Crystal, Space group, System, Theory, Remark, Result
WN, Pm-3m, interstitial Ge, PBEsol on r2SCAN geometries, not checked against measurements, solution energy (against bulk Ge) 2.43 eV
AuAl2, "Fm-3m, no. 225", Y substituting for Au (Y_Au), DFT-r2SCAN, not checked against measurements, solution energy (against bulk Y and bulk Au) 3.16 eV
WC, "P-6m2, no. 187", "Rh substituting for W (Rh_W), rich limits set by the pure elements or spontaneous vacancies, ignoring other compounds", optB86b-vdW on r2SCAN geometries, not checked against measurements, "solution energy (W-rich, Rh from bulk Rh) 2.18 eV; solution energy (C-rich, Rh from bulk Rh) 1.69 eV"
added Mo atom in a-As2Se3, -, "charge +4, Fermi level at mid-gap, mean over cells' lowest sites", DD-PBE0 on r2SCAN geometries, not checked against measurements; a learned potential made the glass; the guest binds to a flaw of the glass in some cells, solution energy (against a free Mo atom) -3.28 eV
an extra Ni atom in amorphous Y2Si2O7, -, "charge 0, mean over cells' lowest sites", HSE06 on r2SCAN geometries, not checked against measurements; a learned potential made the glass; the glass settled further in some cells, solution energy (against a free Ni atom) -1.63 eV
Ta₄N₅, I4/m, "gold replacing nitrogen, most stable of the symmetry-inequivalent sites, chemical-potential limits from the pure elements or the onset of spontaneous vacancies, other compounds neglected", optB86b-vdW on r2SCAN geometries, not checked against measurements, "solution energy (Ta-rich, Au from bulk Au) 2.88 eV; solution energy (N-rich, Au from bulk Au) 4.92 eV"
glassy Na2Si2O5, -, "one Ar atom, at one cell's lowest site, centred 2.26 Å from the nearest atom of the undisturbed glass, closest contact Ar to Na 2.73 Å", r2SCAN+rVV10, not checked against measurements; a learned potential made the glass; bonds of the glass change, "solution energy (from the free gas, negative if bound) 0.03 eV; zero-point correction to the solution energy 0.02 eV"
ZrSi2, "Cmcm, no. 63", "Al substituting for Si (Al_Si), the lowest of the inequivalent sites", optB86b-vdW on r2SCAN geometries, not checked against measurements, solution energy (against bulk Al and bulk Si) -0.06 eV